Computed values

Calculations on substitutional S_Sc at the coincidence boundary between Al3Sc (111) and N-terminated wz-AlN (000-1) (1 solute per 1.16 nm², 4:13 surface unit cell match, twist angle 13.9°, AlN strain 3.2% and 3.2%) with r²SCAN (remark: not checked against measurements; an idealized interface, with no sites tried inside the AlN; the conductor would break within itself first; the fracture surfaces are metastable; includes a transfer of charge that parted faces wouldn't have) yield a surface segregation energy from a substitutional site in bulk Al3Sc to the AlN fracture surface (negative if favorable) of -2.02 eV.